{"compound": "bimolecular gas-phase insertion step SiF₂ + SiH(CH₃)₃ → CH₃Si(CH₃)₂SiHF₂", "method": "ωB97X-D3(BJ)", "Hirshfeld charge on the less positive Si at the reaction site in the product [e]": 0.30, "Hirshfeld charge on the more positive Si at the reaction site in the product [e]": 0.39}